Computed values

[r2SCAN] Cs4ZnP2 in R-3m, #166: hole mass (harmonic mean over directions) = 1.285 m_e, highest zone-centre vibration of the computed cell = 413.1 cm⁻¹
[PBEsol] CsZnBiF6 in P312 (remark: without LO-TO splitting): highest zone-center phonon = 427 cm⁻¹
[PET-OMAD-S (machine-learned potential)] Au2GaSb in R-3m, #166 (remark: doubtful: it relaxed to a cell whose proportions differ from the given one's by over 8%): formation energy = -0.07 eV per atom
[rSCAN] HgZn3S2Se2 in Pm (remark: doubtful: it includes the strain energy of another functional's geometry): formation energy = -0.72 eV per atom
[PBEsol] BaPd2Ag4 in I4/mmm, #139: lowest optical phonon at the zone centre (negative if imaginary) = 65.82 cm⁻¹, resistivity from phonons at 300 K (in the basal plane) = 14.62 μΩ cm, resistivity from phonons at 300 K (along c) = 25.48 μΩ cm, electron-phonon coupling constant λ = 0.199, electrons' mean free path at 300 K = 16.11 nm
[HSE06] CGe9Si2 in P3m1, #156 (remark: doubtful: it includes the strain energy of another functional's geometry): formation energy = 0.27 eV per atom
[PET-MAD-S 1.6 (machine-learned potential)] Ru4RhAl in P-6m2, #187: volume = 13.6 Å³ per atom
[PET-MAD-S 1.6+D3(BJ) (machine-learned potential)] O1-NiO2, -0.75% uniaxial strain along [1-100]: energy relative to the unstrained cell = 0.523 meV/atom, uniaxial stress, positive in tension = -2.331 GPa
[HSE06+D3(BJ)] Hf2TiSe6 in R-3, #148, +3% biaxial strain in the (0001) plane: theoretical band gap = 0.52 eV
[PBEsol] Cs6OS2 in P-3m1, #164: volume = 34.8 Å³ per atom
[LDA] ZnAu2Al in Cm: density of states within about 0.2 eV of the Fermi level = 0.230 states/eV per atom, mean Fermi velocity = 10.61 10⁵ m/s
[r2SCAN] Ti2CuGe in P4/mmm, on the lattice of Ti2CuSn (remark: without LO-TO splitting): highest zone-center phonon = 284 cm⁻¹